First-principles data

Within vdW-DF3-opt1, Zn10STe9 [Cm] is found to have a computed maximum gap around the Fermi energy of 0.682 eV and a computed energy gap between occupied and unoccupied states of 0.682 eV.
Within DFT-r2SCAN, $\mathrm{Sb_{S}}$ in FeSeS [P2$_1$/c] (1 of 8 replaced) is found to have a total magnetic moment per cell of 1 μ_B and a maximum site-projected spin moment of 0.548 μ_B.
Within r2SCAN+rVV10, neutral $\mathrm{Co_{Al}}$ (site 1 of 7) in CoAl$_3$ [P-1] (32 atoms/cell) is found to have a mean density of states in a window of roughly ±0.4 eV centred on E$_F$ of 0.312 states/eV per atom, a spin polarization near the Fermi level of -9.03 %, a total magnetic moment per cell of 2.981 μ_B and a maximum site-projected spin moment of 1.656 μ_B.
The (1 0 0) surface plane of Ta$_3$Mo [C2/m] (film thickness 4.6 Å) was studied in DFT-PBEsol (remark: doubtful), where its mean density of states in a window of roughly ±0.2 eV centred on E$_F$ equals 1.347 states/eV per atom.
Within DFT-r2SCAN, the (0 0 1) surface plane of Co$_5$Pd$_2$ [C2/m] (film thickness 15.1 Å) is found to have a net magnetic moment μ of 1.4 μ_B/atom.
Within DFT-r2SCAN, Sc$_2$CuAgO$_4$ [P2/m] is found to have a computed band gap of 2.4 eV.
A (110)-cut slab of HfAgCuIn (thickness ≈ 14 Å, Au substituted for the outermost Ag) was studied in DFT-PBEsol, where its average nearest-neighbour interatomic distance equals 2.706 Å, its thickness excluding van der Waals radii equals 12.67 Å and its separation between a replacement atom and the closest atom in the rest of the thin film equals 2.673 Å.
Within DFT-r2SCAN, the (1 0 0) surface plane of Zr$_5$MnSb$_2$ [I4/mcm] (film thickness 11.0 Å) is found to have a mean density of states in a window of roughly ±0.2 eV centred on E$_F$ of 0.727 states/eV per atom, a spin polarization near the Fermi level of 19.02 % and a maximum site-projected spin moment of 1.942 μ_B.
The (0 1 0) surface plane of MnFe$_2$Ga [Immm] (film thickness 6.0 Å) was studied in HISS, where its mean density of states in a window of roughly ±0.2 eV centred on E$_F$ equals 0.281 states/eV per atom, its spin polarization near the Fermi level equals -0.50 % and its maximum site-projected spin moment equals 4.191 μ_B.
Within DFT-PBEsol, a neutral Li interstitial in RaSnF6 [R-3] (24-atom cell, from the pure elements) is found to have an E$_{form}$ of -0.7 eV.
Mn$_2$AlSi [P4/mmm] was studied in DFT-PBEsol, where its K$_0$ equals 197 GPa.
The (101) surface of Fe8N [I4/mmm] (4.1 Å film) was studied in DFT-r2SCAN, where its mean density of states in a window of roughly ±0.2 eV centred on E$_F$ equals 0.659 states/eV per atom, its spin polarization near the Fermi level equals -58.56 % and its maximum site-projected spin moment equals 3.079 μ_B.